Simulation summary

Q: What does SevenNet-l3i5 (machine-learned potential) give for Ge3Si in P3m1?
A: The formation energy is 0.0 eV per atom.

Q: What does r2SCAN meta-GGA give for rhombohedral NbRe<sub>3</sub>S<sub>4</sub>Te<sub>4</sub> in R3m?
A: The formation energy is -0.6 eV per atom.

Q: What does PET-OMAD-S (machine-learned potential) give for tetragonal Ru<sub>2</sub>Ir<sub>2</sub>Cu<sub>3</sub>Al<sub>7</sub> in P4mm?
A: The formation energy is -0.6 eV per atom.

Task: estimate the r2SCAN meta-GGA result for Pb2SeCTe5 in P3m1 (remark: doubtful: it includes the strain energy of another functional's geometry).
Answer: formation energy 0.4 eV per atom

Task: estimate the MS2 result for tetragonal BaFe<sub>2</sub>PAs in I4mm (remark: doubtful: it includes the strain energy of another functional's geometry).
Answer: formation energy -0.6 eV per atom

Q: What does PET-OMat-S (machine-learned potential) give for Cd3HgS2Se2 in Cm?
A: The formation energy is -0.5 eV per atom.

Q: What does LAK give for rhombohedral Al<sub>5</sub>NP<sub>4</sub> in R3m (remark: doubtful: it includes the strain energy of another functional's geometry)?
A: The formation energy is -0.7 eV per atom.

Q: What does PBE+D3 give for tetragonal Li<sub>4</sub>NH in I4<sub>1</sub>/a?
A: The formation energy is -0.6 eV per atom.

Task: estimate the PET-MAD-S 1.6 (machine-learned potential) result for cubic TiSi<sub>2</sub> in Fm-3m.
Answer: formation energy 0.1 eV per atom
Experiment gives TiSi2 (orthorhombic, Fddd) a formation enthalpy of -42.9 kcal/mol.

Q: What does WC give for trigonal TaNbCN in P3m1 (remark: doubtful: it includes the strain energy of another functional's geometry)?
A: The formation energy is -0.8 eV per atom.

Task: estimate the GGA-PBEsol result for trigonal Al<sub>3</sub>P<sub>2</sub>As in P3m1.
Answer: formation energy -0.5 eV per atom

Task: estimate the PBE+D3 result for monoclinic Ga<sub>2</sub>Al<sub>2</sub>PSb<sub>3</sub> in Pm.
Answer: formation energy -0.2 eV per atom

Q: What does GGA-PBEsol give for orthorhombic PbSrTi<sub>2</sub>O<sub>6</sub> in Amm2?
A: The formation energy is -2.8 eV per atom.

Q: What does vdW-DF-C09 give for rhombohedral GaB<sub>3</sub>N<sub>2</sub>P<sub>2</sub> in R3m (remark: doubtful: it includes the strain energy of another functional's geometry)?
A: The formation energy is -0.6 eV per atom.

Task: estimate the PET-MAD-S 1.6 (machine-learned potential) result for Zr3TiN2 in Imma (Ima2 order).
Answer: formation energy -1.4 eV per atom

Task: estimate the PET-OMat-S (machine-learned potential) result for trigonal Ag<sub>2</sub>CuClBr<sub>2</sub> in P3m1.
Answer: formation energy -0.4 eV per atom

Q: What does SevenNet-l3i5 (machine-learned potential) give for AlBN2 in P-6m2 (remark: doubtful: it includes the strain energy of another functional's geometry)?
A: The formation energy is -0.4 eV per atom.

Q: What does r2SCAN meta-GGA give for rhombohedral InGaC<sub>3</sub>N<sub>6</sub> in R3c?
A: The formation energy is -0.1 eV per atom.

Q: What does PET-OMAD-S+D3(BJ) (machine-learned potential) give for monoclinic SeS<sub>2</sub> in C2 (P1 chemical order, 33% hetero-pairs) (remark: doubtful: it relaxed to a cell whose proportions differ from the given one's by over 8%)?
A: The formation energy is -0.1 eV per atom.

Q: What does r²SCAN+rVV10 give for Hg2SSe in Amm2 (remark: doubtful: it includes the strain energy of another functional's geometry)?
A: The formation energy is 0.0 eV per atom.

Task: estimate the DFT-LDA result for trigonal GeReS<sub>2</sub>Se<sub>2</sub> in P3m1 (remark: doubtful: it includes the strain energy of another functional's geometry).
Answer: formation energy -0.2 eV per atom

Task: estimate the GGA-PBE result for orthorhombic ordered Sn<sub>0.125</sub>Ge<sub>0.875</sub> in Pmm2.
Answer: formation energy 0.0 eV per atom

Task: estimate the r2SCAN meta-GGA result for PbSnCl6 in Pmma (remark: doubtful: it includes the strain energy of another functional's geometry).
Answer: formation energy -0.9 eV per atom

Task: estimate the DFT-LDA result for cubic Pd<sub>4</sub>C in Pm-3m (remark: doubtful: it includes the strain energy of another functional's geometry).
Answer: formation energy 0.3 eV per atom

Task: estimate the r²SCAN+rVV10 result for monoclinic ordered W<sub>0.25</sub>Mo<sub>0.75</sub>O<sub>3</sub> in Pm (remark: doubtful: it includes the strain energy of another functional's geometry).
Answer: formation energy -2.2 eV per atom

Task: estimate the GGA-PBE result for monoclinic GaAlSe<sub>3</sub> in C2/m.
Answer: formation energy -0.6 eV per atom

Q: What does LAK give for tetragonal Sr<sub>2</sub>FeTaO<sub>6</sub> in P4/mmm (remark: doubtful: it includes the strain energy of another functional's geometry)?
A: The formation energy is -3.0 eV per atom.

Task: estimate the revPBE result for trigonal WReS<sub>3</sub>Se in P3m1 (remark: doubtful: it includes the strain energy of another functional's geometry).
Answer: formation energy -0.4 eV per atom

Q: What does MACE-MPA-0 (machine-learned potential) give for tetragonal LaNbO<sub>4</sub> in I4<sub>1</sub>/a?
A: The formation energy is -3.3 eV per atom.

Q: What does r2SCAN meta-GGA give for Ca3TiCBi2 in P-6m2?
A: The formation energy is -0.3 eV per atom.

Q: What does r2SCAN meta-GGA give for Sr2AlTaO6 in P4/mmm?
A: The formation energy is -3.4 eV per atom.

Task: estimate the PW91 result for trigonal TaMoN<sub>2</sub> in P-3m1 (remark: doubtful: it includes the strain energy of another functional's geometry).
Answer: formation energy -0.9 eV per atom